Calculated properties

Task: estimate the mBJ result for MgGa2SnN4 (space group Pmm2).
Answer: calculated direct gap Eg,dir 1.624 eV